| Crystal | Symmetry | Theory | Computed band gap in the presence of spin-orbit coupling [eV] |
|---|---|---|---|
| ordered La3SbTe1.5S0.5 | C2/m | HSE | 0.00 |
| Na4Sc3AsS8 | R-3m | HSE | 2.66 |
| Y3PtIn3Sn2 | P-62m | r²SCAN | 0.00 |
| YbSe4Br6 | P-1 | r2SCAN+rVV10 | 0.00 |
| Sc6NiSn2 | P-62m | r²SCAN | 0.00 |
| SrHf3As4 | P63/mmc | r²SCAN | 0.00 |
| Ac2IrHg | R-3m | r²SCAN | 0.00 |
| Tl4Mn3InF12 | Im-3m | r2SCAN+U | 0.39 |
| Mg5Rh2AgBi2 | P4/mbm | r²SCAN | 0.00 |
| Y8Au3Te4Se | R-3m | r2SCAN+rVV10 | 0.00 |
| Sr2Au3AlGe4 | P-4m2 | r²SCAN | 0.00 |
| Ce3W2N6 | I4/mmm | r²SCAN | 0.00 |
| V2Rh3Pt3 | Pm | r²SCAN | 0.00 |
| RaMgPb | P4/nmm | r²SCAN | 0.00 |
| Pd15Cu4Au | P4/mmm | r²SCAN | 0.00 |
| Gd2Cu2Tl | Cmmm | r²SCAN | 0.00 |